crystal; space group; case; theory; mean atomic volume [Å^3/atom]
C4H4TlI3N2; P-1, triclinic; +0.75% uniaxial strain along [010]; HSE06+D3(BJ); 20.1
Bi2CaTl2; I4/mmm, tetragonal; -; DFT-PBEsol; 32.2
Ti12CO3N2; Cmm2; at 2.5 GPa; MACE-MPA-0 (machine-learned potential); 12.3
Al5Ir3Pt2; P4/mmm, tetragonal; -1% biaxial strain in the (001) plane; DFT-r2SCAN; 13.8